{"compound": "InBAl3Sb5", "space_group": "Imm2", "method": "DFT (PBEsol)", "elastic Debye temperature [K]": 262.5}
{"compound": "TaAl3", "space_group": "P4/mmm", "method": "DFT (PBEsol)", "elastic Debye temperature [K]": 339.9}
{"compound": "InMnSn", "space_group": "P4/nmm", "method": "DFT (PBEsol)", "elastic Debye temperature [K]": 267.6}
{"compound": "ZrGeO4", "space_group": "I41/amd", "method": "DFT (PBEsol)", "elastic Debye temperature [K]": 582.0}
{"compound": "HgBeC4N4S4", "space_group": "I-4", "method": "DFT (PBEsol)", "elastic Debye temperature [K]": 153.0}
{"compound": "Cd₂SnSiBi₄", "space_group": "I4̄", "method": "DFT-LDA", "elastic Debye temperature [K]": 155.3}
{"compound": "Ti₂VSn", "space_group": "P4/mmm", "method": "HSE06 hybrid DFT", "elastic Debye temperature [K]": 383.6}
{"compound": "B27 hafnium monoboride", "method": "DFT (PBEsol)", "elastic Debye temperature [K]": 524.1}
{"compound": "ScHfIr2", "space_group": "I4/mmm", "method": "DFT (PBEsol)", "elastic Debye temperature [K]": 292.4}
{"compound": "Bi₂ScO₄F", "space_group": "C2/m", "method": "DFT (PBEsol)", "elastic Debye temperature [K]": 305.6}
{"compound": "Pd3Si", "space_group": "C2/m", "method": "PET-MAD-S 1.6 (machine-learned potential)", "elastic Debye temperature [K]": 297.0}
{"compound": "Ti₂V₂CN₃", "space_group": "Pm", "method": "DFT (PBEsol)", "elastic Debye temperature [K]": 945.0}
{"compound": "NaCa₂SbO", "space_group": "P4/mmm", "method": "DFT (PBEsol)", "elastic Debye temperature [K]": 408.8}
{"compound": "YAlCO", "space_group": "R-3m", "method": "DFT (PBEsol)", "elastic Debye temperature [K]": 681.9}
{"compound": "Mo3B4", "space_group": "Immm", "method": "HSE06 hybrid DFT", "elastic Debye temperature [K]": 771.2}
{"compound": "HfTiMnCo", "space_group": "P4mm", "method": "DFT (PBEsol)", "elastic Debye temperature [K]": 373.1}
{"compound": "MgZrGa₂", "space_group": "P4/mmm", "method": "r2SCAN meta-GGA", "elastic Debye temperature [K]": 416.4}
{"compound": "PtCu₃", "space_group": "I4/mmm", "method": "PET-OMAD-S (machine-learned potential)", "elastic Debye temperature [K]": 291.8}
{"compound": "Ir2PdMg3", "space_group": "Cmmm", "method": "HSE06 hybrid DFT", "elastic Debye temperature [K]": 355.6}
{"compound": "NaLi₃Se₂", "space_group": "P4̄m2", "method": "DFT (PBEsol)", "elastic Debye temperature [K]": 308.7}
{"compound": "TlSnI3", "space_group": "R-3", "method": "rVV10", "elastic Debye temperature [K]": 51.59}
{"compound": "SiSn", "space_group": "Pnnm", "method": "DFT (PBEsol)", "elastic Debye temperature [K]": 318.7}
{"compound": "LaZr₃N₄", "space_group": "Cmmm", "method": "DFT (PBEsol)", "elastic Debye temperature [K]": 595.2}
{"compound": "Na₂ScO₆Br", "space_group": "R3̄", "method": "rVV10", "elastic Debye temperature [K]": 611.5}
{"compound": "Y₂La₂ON₃", "space_group": "Pm", "method": "r2SCAN meta-GGA", "elastic Debye temperature [K]": 481.4}
{"compound": "GeSnS4", "space_group": "I-4", "method": "DFT (PBEsol)", "elastic Debye temperature [K]": 192.1}
{"compound": "RbCsAuBi", "space_group": "Ama2", "method": "HSE06 hybrid DFT", "elastic Debye temperature [K]": 84.02}
{"compound": "RbMgBi", "space_group": "P4/nmm", "method": "DFT (PBEsol)", "elastic Debye temperature [K]": 160.2}
{"compound": "Ca2TeO", "space_group": "P4/mmm", "method": "DFT (PBEsol)", "elastic Debye temperature [K]": 341.6}
{"compound": "Cd₅ZnTe₄Se₂", "space_group": "Cm", "method": "PET-OMat-S (machine-learned potential)", "elastic Debye temperature [K]": 170.8}
{"compound": "AuNi₂Zn", "space_group": "I4̄m2", "method": "DFT (PBEsol)", "elastic Debye temperature [K]": 305.9}
{"compound": "Fr2PbCl4", "space_group": "I4/mmm", "method": "HISS", "elastic Debye temperature [K]": 120.3}